Computed values

1. hexagonal GaInO3 (P63/mmc), wavelength: 280: HSE06 with independent particles, at long wavelengths HSE06 independent-particle refractive index in the long-wavelength limit 1.90, Δn(ω→0) (IPA on HSE06 bands) 0.024